DFT results

cubic ZnNi2O4 [No. 227], non-spin-polarized
functional: PBEsol
lattice constant a: 8.156 Å
density: 6.042 g/cm³
mean distance to the nearest neighbour: 1.937 Å

rhombohedral NaLiNb2O6 [No. 146], under 2 GPa pressure
functional: PBEsol
lattice constant a: 5.302 Å
lattice constant c: 13.73 Å
density: 4.647 g/cm³
mean distance to the nearest neighbour: 1.952 Å

InGa3Al4N8 [Cm]
functional: r2SCAN
lattice constant a: 21.38 Å
lattice constant b: 3.184 Å
lattice constant c: 5.541 Å
density: 4.959 g/cm³
mean distance to the nearest neighbour: 1.912 Å
β of the conventional cell: 105.0 °

orthorhombic Hf3SiO8 [No. 71], +1.6% uniaxial deformation along [010]
functional: PBEsol
lattice constant a: 6.146 Å
lattice constant b: 6.656 Å
lattice constant c: 6.617 Å
density: 8.485 g/cm³
mean distance to the nearest neighbour: 1.912 Å
shortest distance from Si to its first shell of neighbours: 1.818 Å

La2YCr2Pb7 [Cmmm]
functional: PBE
lattice constant a: 4.897 Å
lattice constant b: 29.41 Å
lattice constant c: 4.797 Å

rutile VO2 [P42/mnm], -1% biaxial strain in the (001) plane
functional: PBEsol
lattice constant a: 4.495 Å
lattice constant c: 2.828 Å
density: 4.822 g/cm³
mean distance to the nearest neighbour: 1.901 Å
shortest distance from O to its first shell of neighbours: 1.901 Å
longest distance from O to its first shell of neighbours: 1.906 Å
measured: unstrained VO2 (rutile, P42/mnm): a = 4.554, c = 2.856 Å (high-temperature metallic phase); unstrained VO2 (tetragonal, P42/mnm): density 4.65 g/cm³ (theoretical density)

orthorhombic Ti2TaVSi4 [No. 25], (001) in-plane biaxial strain of +0.5%
functional: PBE
lattice constant a: 2.940 Å
lattice constant b: 8.263 Å
lattice constant c: 4.900 Å
density: 6.136 g/cm³
mean distance to the nearest neighbour: 2.627 Å
shortest distance from Ti to its first shell of neighbours: 2.632 Å

rhombohedral antimony, +0.75% uniaxial deformation along [0001]
functional: PBE
lattice constant a: 4.371 Å
lattice constant c: 11.58 Å
density: 6.333 g/cm³
mean distance to the nearest neighbour: 2.953 Å
shortest distance from Sb to its first shell of neighbours: 2.953 Å
longest distance from Sb to its first shell of neighbours: 2.953 Å
measured: unstrained Sb (grey, rhombohedral, R-3m): a = 4.308 Å; unstrained Sb (hex, R-3m): density 6.697 g/cm³

monoclinic In2ScGa2AlN6 [No. 8], +0.5% uniaxial deformation along [001]
functional: PBEsol
lattice constant a: 12.18 Å
lattice constant b: 3.329 Å
lattice constant c: 7.941 Å
density: 5.599 g/cm³
mean distance to the nearest neighbour: 1.975 Å
shortest distance from N to its first shell of neighbours: 1.886 Å

monoclinic SRO [No. 12]
functional: PBE
lattice constant a: 9.720 Å
lattice constant b: 5.612 Å
lattice constant c: 7.902 Å
density: 5.981 g/cm³
mean distance to the nearest neighbour: 2.150 Å
β of the conventional cell: 113.8 °
measured: SrRuO3 (orthorhombic, Pnma): density 6.484 g/cm³

monoclinic ordered Sn0.0625Ge0.1875Si0.75 [No. 8], (100) in-plane biaxial strain of +2.4%
functional: PBEsol
lattice constant a: 16.98 Å
lattice constant b: 4.015 Å
lattice constant c: 13.31 Å
density: 3.184 g/cm³
mean distance to the nearest neighbour: 2.392 Å
shortest distance from Ge to its first shell of neighbours: 2.395 Å

orthorhombic ordered Hf0.75Zr0.25O2 [No. 25], (100) in-plane biaxial strain of -2.4%
functional: PBE
lattice constant a: 3.668 Å
lattice constant b: 7.021 Å
lattice constant c: 5.116 Å
density: 9.513 g/cm³
mean distance to the nearest neighbour: 2.066 Å
shortest distance from Zr to its first shell of neighbours: 2.060 Å

tetragonal RbKHgO2 [No. 107]
functional: PBE
lattice constant a: 4.131 Å
lattice constant c: 14.28 Å
density: 4.867 g/cm³
mean distance to the nearest neighbour: 2.299 Å

rhombohedral Ga3AlP3As [No. 160], (11-20) in-plane biaxial strain of -4.5%
functional: PBEsol
lattice constant a: 3.789 Å
lattice constant c: 36.40 Å
density: 4.288 g/cm³
mean distance to the nearest neighbour: 2.303 Å
shortest distance from As to its first shell of neighbours: 2.353 Å
longest distance from As to its first shell of neighbours: 2.382 Å

cubic CsRbSnCl6 [No. 216]
functional: PBEsol
lattice constant a: 10.22 Å
density: 3.417 g/cm³
mean distance to the nearest neighbour: 2.708 Å

trigonal Ba2TiVS6 [No. 164], (0001) in-plane biaxial strain of +0.75%
functional: PBEsol
lattice constant a: 6.711 Å
lattice constant c: 5.560 Å
density: 4.332 g/cm³
mean distance to the nearest neighbour: 2.566 Å
shortest distance from Ba to its first shell of neighbours: 3.343 Å
longest distance from Ba to its first shell of neighbours: 3.429 Å